{"compound": "gas-phase conversion of MoO2F2 to MoO2(SiH3)F via silylation by Si2H6 with release of SiH3F", "method": "ωB97X-D3(BJ)", "remark": "a species has a lower, rearranged form", "length of the new molybdenum–silicon bond in the first reaction product [angstrom]": 2.55, "Mayer bond order of the new Mo-Si bond in the first product": 0.94, "Hirshfeld stockholder charge on the first product's molybdenum atom [e]": 0.88}
{"compound": "the gas-phase silylation MoCl5 + SiH2Cl2 → Mo(SiHCl2)Cl4 + HCl", "method": "ωB97X-D3(BJ)", "length of the new molybdenum–silicon bond in the first reaction product [angstrom]": 2.49, "Mayer bond order of the new Mo-Si bond in the first product": 0.87, "Hirshfeld stockholder charge on the first product's molybdenum atom [e]": 0.51, "distance between the newly bonded H and Cl atoms in the second product [angstrom]": 1.28, "Mayer bond order of the new H-Cl bond in the second product": 0.99}
{"compound": "gas-phase conversion of MoOCl4 to MoO(SiCl3)Cl3 via silylation by Si2Cl6 with release of SiCl4", "method": "ωB97X-D3(BJ)", "length of the new molybdenum–silicon bond in the first reaction product [angstrom]": 2.57, "Mayer bond order of the new Mo-Si bond in the first product": 0.84, "Hirshfeld stockholder charge on the first product's molybdenum atom [e]": 0.70, "distance between the newly bonded Si and Cl atoms in the second product [angstrom]": 2.02, "Mayer bond order of the new Si-Cl bond in the second product": 1.25, "Hirshfeld partial charge q(Si) in the second product [e]": 0.34}
{"compound": "the gas-phase silylation MoCl5 + Si2H6 → Mo(SiH3)Cl4 + SiH3Cl", "method": "ωB97X-D3(BJ)", "length of the new molybdenum–silicon bond in the first reaction product [angstrom]": 2.55, "Mayer bond order of the new Mo-Si bond in the first product": 0.88, "Hirshfeld stockholder charge on the first product's molybdenum atom [e]": 0.54, "distance between the newly bonded Si and Cl atoms in the second product [angstrom]": 2.05, "Mayer bond order of the new Si-Cl bond in the second product": 1.13, "Hirshfeld partial charge q(Si) in the second product [e]": 0.34}
{"compound": "gas-phase reaction MoOF4 + Si(OH)3(Si(OH)3) → MoO(Si(OH)3)F3 + SiF(OH)3", "system": "second reactant: a molecular model of an oxygen vacancy, which is an Si-Si bond; surface modeled: silica", "method": "ωB97X-D3(BJ)", "length of the new molybdenum–silicon bond in the first reaction product [angstrom]": 2.55, "Mayer bond order of the new Mo-Si bond in the first product": 0.81, "Hirshfeld stockholder charge on the first product's molybdenum atom [e]": 0.90, "distance between the newly bonded Si and F atoms in the second product [angstrom]": 1.59, "Mayer bond order of the new Si-F bond in the second product": 1.14, "Hirshfeld partial charge q(Si) in the second product [e]": 0.59}
{"compound": "the gas-phase silylation MoH2Cp2 + SiH4 → MoH2(SiH3)Cp + CpH", "method": "ωB97X-D3(BJ)", "length of the new molybdenum–silicon bond in the first reaction product [angstrom]": 2.33, "Mayer bond order of the new Mo-Si bond in the first product": 1.07, "Hirshfeld stockholder charge on the first product's molybdenum atom [e]": 0.31, "distance between the newly bonded H and C atoms in the second product [angstrom]": 1.11, "Mayer bond order of the new H-C bond in the second product": 0.92}
{"compound": "gas-phase reaction MoOF4 + SiH(OSiH3)3 → MoO(Si(OSiH3)3)F3 + HF", "system": "second reactant: a molecular model of a hydride; surface modeled: silica", "method": "ωB97X-D3(BJ)", "length of the new molybdenum–silicon bond in the first reaction product [angstrom]": 2.54, "Mayer bond order of the new Mo-Si bond in the first product": 0.81, "Hirshfeld stockholder charge on the first product's molybdenum atom [e]": 0.91, "distance between the newly bonded H and F atoms in the second product [angstrom]": 0.93, "Mayer bond order of the new H-F bond in the second product": 0.97}
{"compound": "the gas-phase silylation MoF5 + SiH4 → Mo(SiH3)F4 + HF", "method": "ωB97X-D3(BJ)", "length of the new molybdenum–silicon bond in the first reaction product [angstrom]": 2.51, "Mayer bond order of the new Mo-Si bond in the first product": 1.00, "Hirshfeld stockholder charge on the first product's molybdenum atom [e]": 0.84, "distance between the newly bonded H and F atoms in the second product [angstrom]": 0.93, "Mayer bond order of the new H-F bond in the second product": 0.97}